crystal, case, theory, remark, result
H interstitial in amorphous InGaZnO4, "structure 8, 168 atoms per cell, E_F = E_C, μ = ½E(H2)", HSE06 (relaxed in HSE06), "a learned potential made the glass; the activation energy is too high, to judge by measurements; corrected for the glass's own relaxation", "combined formation (lowest) and long-range migration energy, E_f + E_b, in the +1 charge state 0.41 eV"
O-site vacancy in 2:1 Ga:Zn amorphous oxide (cation atomic ratio), "mean across samples, E_F at CBM, reservoir ½O2", HSE, a learned potential made the glass; not checked against measurements, "combined formation (lowest) and long-range migration energy, E_f + E_b, in the +2 charge state 4.99 eV"
interstitial hydrogen in amorphous indium gallium zinc oxide (In:Ga:Zn = 1:1:4), "structure 5, 156 atoms per cell, E_F = E_C, μ = ½E(H2)", HSE, "a learned potential made the glass; the activation energy is too high, to judge by measurements", "combined formation (lowest) and long-range migration energy, E_f + E_b, in the +1 charge state 0.48 eV"
oxygen vacancy in amorphous In–Ga–Zn–O (In:Ga:Zn = 1:3:6), "structure 2, 154 atoms per cell, E_F = E_C, μ = ½E(O2)", DD-PBE0, a learned potential made the glass; not checked against measurements; corrected for the glass's own relaxation, "combined formation (lowest) and long-range migration energy, E_f + E_b, in the +2 charge state 5.18 eV"
oxygen vacancy in amorphous In–Ga–Zn–O (In:Ga:Zn = 1:1:2), "structure 7, 162 atoms per cell, E_F = E_C, μ = ½E(O2)", HSE, a learned potential made the glass; not checked against measurements; corrected for the glass's own relaxation, "combined formation (lowest) and long-range migration energy, E_f + E_b, in the +2 charge state 3.90 eV"
"H_i defect in amorphous In-Ga oxide, cation ratio In:Ga = 1:5", "mean across samples, E_F at CBM, reservoir ½H2", DD-PBE0, "a learned potential made the glass; the activation energy is too high, to judge by measurements", "combined formation (lowest) and long-range migration energy, E_f + E_b, in the +1 charge state 1.35 eV"
an O vacancy in amorphous Ga-Zn oxide (Ga:Zn = 1:1), "162-atom sample no. 5, Fermi level at the conduction band minimum, against ½O2", r²SCAN, a learned potential made the glass; not checked against measurements; a lower path may be missing, "combined formation (lowest) and long-range migration energy, E_f + E_b, in the +2 charge state 4.64 eV"